DFT results

## ordered Rb0.5Li0.5BeCl3 [P1, #1]
GGA-PBE results
energy of formation: -1.68 eV/atom

## MoSi2-type OsAl2
r²SCAN results
density: 9.79 g/cm³
energy above competing phases: -87 meV/atom
cohesive energy: 5.73 eV/atom

## barium dihydride (BaH2) [P63/mmc, #194]
r²SCAN+rVV10 results
net moment: 0.00 μB/atom

## Na2AuTl [Pnma, #62]
r²SCAN results
volume: 24.5 Å³/atom

## rock-salt gadolinium(II) oxide
r²SCAN results
volume: 14.5 Å³/atom

## K2BaWO5 [Imm2]
r²SCAN results
density: 5.35 g/cm³
energy above competing phases: 10 meV/atom
cohesive energy: 5.36 eV/atom

## CuMgI3 [C222, #21]
r²SCAN+rVV10 results
energy of formation: -0.75 eV/atom

## CsAuC2 [P4/mmm]
HSE results
volume: 30.5 Å³/atom

## Hg5Sb2Te3 [Pmma, #51], ISPIN = 1
r²SCAN results
density: 7.71 g/cm³
cohesive energy: 1.50 eV/atom
states at Fermi level: 0.03 per eV per atom

## H4POCl [P1]
r²SCAN+D4 results
net moment: 0.00 μB/atom

## SrCr2O4 [Pmmn, #59]
r²SCAN results
energy of formation: -2.68 eV/atom

## Ba2PuPoO6 [C2/m, #12]
r²SCAN results
energy of formation: -2.65 eV/atom